First-principles data

CHCO(ads) → CH(ads) + CO(ads) on Ru(10-11) | rev-vdW-DF2 | transition-state C–C bond length for the bond being broken 1.73 angstrom | absolute value of the transition-state imaginary frequency, frozen slab 277 1/cm | Q_ads^TS (Bader, net) -0.73 e | ZPE correction to the forward barrier -0.05 eV
the reaction CH2C(O)CHCCHC* → CCHCCHCO* + CH2* on Rh(111) | rev-vdW-DF2 | transition-state C–C bond length for the bond being broken 1.86 angstrom | absolute value of the transition-state imaginary frequency, frozen slab 389 1/cm | Q_ads^TS (Bader, net) -0.83 e | ZPE correction to the forward barrier -0.10 eV